DFT results

At the r²SCAN level, tetragonal Y-Ru-Pb compound YRu4Pb6 (space group I-42m, tetragonal) shows a density of 11.51 g cm⁻³, a mean nearest-neighbour distance of 2.737 Å, a unit-cell edge length a of 7.047 Å, a c-axis lattice parameter of 10.09 Å and a ⟨dNN⟩ (Pb site, 4-fold coordination) of 2.758 Å.

According to HSE, rhombohedral ordered Ga0.625Al0.375As (space group R3m, rhombohedral) (R3m-type order, 25% pairs of dissimilar atoms) has a density of 4.674 g cm⁻³, a mean nearest-neighbour distance of 2.456 Å, a unit-cell edge length a of 4.014 Å and a c-axis lattice parameter of 78.60 Å.

Experimentally, LiCN (orthorhombic, Pnma) at ambient pressure has a density of 1.0755 g/cm³. At the GGA-PBEsol level, monoclinic LiCN (space group Cc, monoclinic) (0.5 GPa) shows a density of 1.324 g cm⁻³, a mean nearest-neighbour distance of 1.488 Å and a ⟨dNN⟩ (Li site, 8-fold coordination) of 2.499 Å.

At the r²SCAN level, hexagonal Sr-Ni compound Sr3Ni (space group P6322, hexagonal) shows a density of 3.245 g cm⁻³, a mean nearest-neighbour distance of 2.982 Å, a unit-cell edge length a of 7.343 Å, a c-axis lattice parameter of 7.046 Å and a ⟨dNN⟩ (Ni site, 6-fold coordination) of 2.982 Å.